Crystal & Space group & Case & Method & Remark & Result \\
\hline
β-Si3N4(0001) with 6.0 OH and 6.0 NH per nm² & - & etch step (*N)2(*NH)SiF + HF(g) → (*N)2SiF2···*NH2 (HF adding across the Si-N back bond (to *NH), with a neighbouring group of the surface as the proton's relay), 1.50 nm² cell & rev-vdW-DF2//r2SCAN+rVV10 & r2SCAN+rVV10 missed its lab check on barriers; the surface is metastable, as it has a lower form & barrier height ΔE‡ above the adsorbed pre-reaction complex 1.18 eV; ΔE‡ measured from the separated reactants 0.66 eV; activation energy of the reverse reaction 0.36 eV \\
bare WC(0001), ending in W versus methylated amorphous SiO2 (a model of SiOCH), with 2.8 Si-CH3 and 1.4 OH per nm² & - & initial uptake of bis(ethylcyclopentadienyl)ruthenium after the inhibitor aniline (100 Pa; a layer with a one-molecule gap in each cell wherever it stays), precursor at 10 Pa & transition-state theory on r2SCAN+rVV10 (no better than guessing on published processes) & this method missed its lab check on sticking probabilities; first steps on ideal surfaces, not a film's selectivity; one patch of a glass that a learned potential made; the limits are for a further step that takes 1 s or no time; the slab may have a lower form; this approach missed its lab check on selectivity; uptake on SiOCH is rough; uptake on WC(0001) may be too high & lower bound on log₁₀(r_WC(0001)/r_SiOCH) at 150 °C 18.8; upper bound of the log10 uptake-rate ratio of WC(0001) to SiOCH at 150 °C 22.8 \\
free pair of neutral cobalt and thallium atoms & - & lowest electronic state found, head-on collision, by centre-of-mass energy & scalar-relativistic CCSD(T) & not checked against measurements; lacks spin-orbit coupling, which matters here; less sure, as one determinant describes the pair poorly & turning-point distance for a collision energy of 30 eV 1.420 Å \\
amorphous In-Ga-Zn oxide (In:Ga:Zn = 2:1:3) & - & In atom (bonded to 5 O; 2.85 Å from the defect) at interstitial H (charge +1; as a hydroxyl; nearest metals Zn at 2.4 Å, Zn at 2.4 Å, In at 2.7 Å, In at 2.8 Å and In at 2.8 Å) & r2SCAN meta-GGA & such values missed their lab check, which had only other elements; a learned potential made the glass & C_Q(¹¹⁵In) -238 MHz; EFG tensor asymmetry 0.46 \\
W substituting for one Al atom in the top layer of Al/Sc-terminated Al3Sc(111) & - & - & rev-vdW-DF2 & - & Δz of W from the topmost clean-surface atoms (positive outward) -0.29 Å; W displacement from the ideal lattice site 0.31 Å; minimum W–Al interatomic distance 2.75 Å; minimum W–Sc interatomic distance 2.79 Å; net charge on tungsten (Bader partitioning) -1.68 e; max. host atom displacement 0.16 Å \\
cation-codoped polar orthorhombic ZrO2 containing Gd (6.25% of cation sites) and Nb (6.25% of cation sites) & - & stress-free, one quasi-random Zr28Gd2Nb2O64 cell, uniform polarization reversal through the tetragonal structure & HSE06 on r2SCAN+rVV10 geometries & not checked against measurements & ΔE_sw (switching barrier) 25.6 meV per formula unit \\
Si (silicon) & Fd-3m, cubic & Si-site Ti at the (111) ESF, charge 0 & r2SCAN (VASP) & not checked against measurements & ΔE_seg (site adjacent to the fault plane, nearest position, negative = segregation favored) -0.034 eV; segregation energy at the lowest-energy site near the fault (negative = bound) -0.040 eV; change in fault energy per 1% of sites, estimated for a dilute random solid solution -0.8 mJ/m² \\
HfZrO4 (HZO) & Pc, monoclinic & vacancy–carbon complex (V_O–C_O), polar orthorhombic phase, Hf and Zr in alternate (001) planes, charge -1, spin 1/2, on the O site with 1 Hf and 2 Zr at a mean 2.11 Å and the O site with 2 Hf and 2 Zr at a mean 2.19 Å, about C1 symmetry, nucleus: O with 2 Hf at 2.03 to 2.12 Å and 1 Zr at 2.17 Å, 3.19 Å from the atom with the most spin & PBEsol on HSE06 geometries & this charge is never the stable one & Fermi contact hyperfine coupling a_iso of ¹⁷O -12.5 MHz; uniaxial hyperfine constant b of the oxygen-17 nucleus (A∥ = a + 2b) -3.03 MHz; e²qQ/h for ¹⁷O 1.23 MHz; net unpaired spin inside the atomic Voronoi polyhedron 0.043 electrons \\
amorphous InGaZnO4 of low density (5.24 g/cm³) & - & In atom (bonded to 5 O; 2.78 Å from the defect) at interstitial H (charge +1; as a hydroxyl; nearest metals Zn at 2.6 Å, Zn at 2.6 Å, In at 2.8 Å, In at 2.9 Å and Ga at 3.2 Å) & HSE06 on r2SCAN geometries & such values missed their lab check, which had only other elements; a learned potential made the glass & C_Q(¹¹⁵In) -247 MHz \\
elementary step Ru(CO)4* + O* → Ru(CO)3* + CO2* on Ru(0001) & - & - & rev-vdW-DF2 & this method missed its lab check; only an estimate, as no saddle converged & energy barrier measured from the isolated adsorbed reactants 1.75 eV \\
CO on a suspended single layer of WSe2 & - & coverage 0.66 per nm², intact & r2SCAN+rVV10 & - & shortest nonbonded C···Se distance between adsorbate C and surface Se 3.60 Å; largest change in carbon-oxygen bond length on adsorption 0.001 Å \\
amorphous TiO2 & - & reaction Ti-O + H2 → Ti-H + H-O of one molecule with one Ti-O bond, at one 1.87 Å bond picked for a low transition state, with the attacked Ti bonded to 5 O, and the leaving O to 3 Ti at angles of 101° and 124° to the bond & transition-state theory on r2SCAN+rVV10 & not checked against measurements; a learned potential made the glass; other bonds change too; reducing the cations instead may be far more favourable; includes the molecule's move from another atom, where it may react more easily; the attacked bond doesn't fully break; no tunnelling or back reaction & log10 of the frequency factor in s⁻¹ at 25 °C, zero-point term included 14.7; log10 of the frequency factor in s⁻¹ at 400 °C, zero-point term included 13.8; log10 of the frequency factor in s⁻¹ at 900 °C, zero-point term included 13.4 \\
GaN (gallium nitride) & - & tantalum substituting for gallium, charge +2, no free-carrier scattering, 1e20 defects/cm³ & r2SCAN + T-matrix and Boltzmann transport & this method missed its lab check on dopants that give free carriers; the defect's scattering is probably a little low & κ_L (⊥ c, 300 K) 103 W/mK; lattice contribution to the thermal conductivity in the c direction at 300 K 97.8 W/mK \\
α-cristobalite SiO2(101) with a single-silanol density of 4.9 nm⁻² & - & band of the O-H stretch of OH bonded to Si (one mode per cell) at the reacting site after the step O-H* + MoOCl4 → O-MoOCl3* + HCl, 1.6 nm² cell & GGA-PBEsol & such values missed their lab check in r2SCAN+rVV10; the product may have lower forms & harmonic vibrational frequency 3701 1/cm \\
polar orthorhombic (Pca21) HfO2 with Y on 6.25% of the cation sites, compensating vacancies on 1.56% of the O sites and uncompensated vacancies on 1.56% of the O sites & - & stress-free, one quasi-random Hf30Y2O62 cell, single domain, axis 1 the long one and 3 along the polarization as counted from fluorite & r2SCAN+rVV10 & not checked against measurements & C11 382 GPa; C22 389 GPa; C33 382 GPa; C23 129 GPa; C13 118 GPa; C12 153 GPa \\
Sr-doped polar orthorhombic HfO2 (Pca2₁) with Sr on 3.12% of cation sites and charge-compensating vacancies on 1.56% of O sites & - & clamped to the polar phase's (111) plane at -3% biaxial strain, in its own lowest orientation, one quasi-random Hf31SrO63 cell & DFT-LDA & not checked against measurements & theoretical energy gap (counting any defect levels) 3.61 eV \\
surface reaction HCOOH(ads) → HCO(ads) + OH(ads) on CO-covered Rh(111) (6.0 CO per nm²) & - & 1.01 nm² cell & optB88-vdW//rev-vdW-DF2 & the same calculation in rev-vdW-DF2 missed its lab check on clean surfaces' barriers; the barrier may be too high, as the path starts above the reactants' lowest state; any barrier to entering the layer is left out & E_TS − E(gas-phase reactant) -0.33 eV \\
OH-terminated m-HfO2(-111) (terminal OH: 2.3 nm⁻², bridging OH: 2.3 nm⁻²) & - & O atom (in C5HF6O2; bonded to C, and to Hf of the surface; one of 2 alike) of reacted hexafluoroacetylacetone (enol) (split into C5HF6O2 (on Hf) and H (on O)), coverage 0.76 per nm² & r2SCAN ΔSCF on r2SCAN+rVV10 geometries & its lab check passed, but had no case like this; other products may be lower & O 1s BE (vs. E_vac of the adsorbate-free surface, one-point calibration to experiment) 537.23 eV; XPS chemical shift of O 1s from the substrate component 2.02 eV; initial-state O 1s chemical shift referenced to the substrate signal 1.32 eV; final-state (screening) contribution to the O 1s binding energy shift from the substrate line 0.70 eV \\
niobium nitride (Nb4N3) & I4/mmm, tetragonal & Cu_i migration & r2SCAN meta-GGA & - & copper Bader net charge in the minimum-energy state -1.06 e; magnetic moment of the copper atom in the minimum-energy configuration 0.0 μ_B; relaxation volume in the lowest-energy state 11.0 Å^3; closest Cu-Nb contact in the lowest-energy structure 2.32 Å \\
a-MgSiO3 & - & reaction Si-O + H2O → Si-OH + H-O of one molecule with one Si-O bond, at one 1.62 Å bond picked as typical, with the attacked Si bonded to 4 O, and the leaving O to 1 Si and 2 Mg at angles of 98° and 130° to the bond & rev-vdW-DF2 on r2SCAN+rVV10 geometries & not checked against measurements; a learned potential made the glass; other bonds change too; the search is unsure in glasses with a metal & pre-reactive complex energy relative to the separated reactants (free molecule and empty glass) -1.07 eV \\
Ru atom dissolved interstitially in amorphous Ti37Al27C36 & - & relaxed from the largest voids, mean over sites & r2SCAN meta-GGA & not checked against measurements; a learned potential made the glass; the glass settled further at some sites & E_sol (ref. bulk Ru) -1.00 eV \\
free pair of neutral argon and rhenium atoms & - & lowest electronic state found, relative to the separate atoms & scalar-relativistic LDA & not checked against measurements; lacks spin-orbit coupling, which matters here & pair potential V(r) at r = 1.6 Å 10.85 eV; pair potential V(r) at r = 1.8 Å 4.830 eV; pair potential V(r) at r = 2 Å 2.401 eV; pair potential V(r) at r = 2.2 Å 1.155 eV; pair potential V(r) at r = 2.4 Å 0.580 eV; pair potential V(r) at r = 2.6 Å 0.286 eV \\
indium at the Σ9 (114)[1-10] symmetric tilt grain boundary in bcc molybdenum & - & one solute atom per 0.84 nm² & RPBE & only its sign in r2SCAN was checked against measurements & Rice-Wang change in work of separation per solute atom, solute at its most stable site on either fracture surface (negative if embrittling) -1.31 eV \\
the reaction AlH(hfac)* → Al(hfac)* + H* on Al-terminated θ-CuAl2(001) & - & hfac: hexafluoroacetylacetonate & RPBE//rev-vdW-DF2 & this method puts whole depositions too far uphill & reaction energy at infinite separation of the adsorbed species 0.79 eV \\
InP (indium phosphide) & F-43m, cubic & slip by 1/6[11-2] on the (111) plane, in the glide set, with 10×10²⁰ free holes per cm³ & HSE06 on r2SCAN geometries & not checked against measurements & unstable stacking fault energy γ_usf with relaxation only normal to the slip plane 891 mJ/m²; GSFE at full slip (normal relaxation only) 15.0 mJ/m² \\
gas-phase reaction Mo(N(CH3)2)4 + SiH3NHSiH3 → Mo(N(SiH3)2)(N(CH3)2)3 + HN(CH3)2 & - & second reactant: a molecular model of an imide bridge; surface modeled: silicon nitride & ωB97X-D3(BJ) & - & ΔS‡(298 K, 1 bar) relative to separated reactants on the singlet surface -211.0 J/(mol K); ΔZPVE from the separated reactants to the singlet TS 0.8 kJ/mol \\
a-Si2N2O & - & reaction Si-O + NH3 → Si-NH2 + H-O of one molecule with one Si-O bond, at one 1.63 Å bond picked for a low transition state, with the attacked Si bonded to 3 O and 1 N, and the leaving O to 2 Si at an angle of 122° to the bond & r2SCAN+rVV10 & this method missed its lab check on reaction energies; a learned potential made the glass; the attacked bond doesn't fully break & reaction Gibbs energy at 25 °C and 1 bar partial pressure of each gas 0.56 eV; reaction Gibbs energy at 400 °C and 1 bar partial pressure of each gas 1.18 eV; reaction Gibbs energy at 900 °C and 1 bar partial pressure of each gas 1.95 eV \\
the gas-phase dissociative ionization e⁻ + SiCl(OSiH3) → SiCl⁺ + SiH3O + 2 e⁻ & - & - & B2GP-PLYP-D3(BJ)//ωB97X-D3(BJ) & not checked against measurements & minimum energy thermochemically required for the reaction at 0 K 12.80 eV \\
Al_Hf–V_O pair at the 180° domain wall lying in the (100) plane of the polar o-phase (Pca2₁) of Hf0.5Zr0.5O2 & - & with the tetragonal pattern reversed and the polar layers in register, cations ordered in planes that alternate along c, charge +1, defect at (0, 0, 0) and (0.25, -0.25, 0.25) of the non-polar parent's cell, 3-fold O site, one defect per 51 Å² of wall, wall moving with oxygen crossing the cation plane & LDA on r2SCAN+rVV10 geometries & not checked against measurements & energy barrier for moving the defect-free domain wall over the same wall area 0.138 eV \\
gaseous ZnMe⁻ & - & singlet, anion of: methylzinc & ωB97X-D3(BJ) & - & Hirshfeld charge on Zn -0.47 e; q_Hirshfeld(CH₃) -0.53 e \\
a-InGaZnO (In:Ga:Zn = 3:1:1) with one O atom replaced by N & - & - & HISS & a learned potential made the glass; not checked against measurements, and a related check on crystals missed; a single hole may be bound too weakly & site-to-site variation (standard deviation) of the +1/0 defect level 0.35 eV; site-to-site variation (standard deviation) of the 0/-1 defect level 0.45 eV; std. dev. among sites of the +1/0 transition energy level w.r.t. the VBM 0.33 eV; std. dev. among sites of the 0/-1 transition energy level w.r.t. the VBM 0.43 eV \\
gaseous MoCl(OMe)⁺ & - & quartet, cation of: chloro(methoxo)molybdenum & ωB97X-D3(BJ) & - & E_ZPE 1.179 eV; lowest harmonic vibrational wavenumber 42 1/cm; highest harmonic frequency 3200 1/cm \\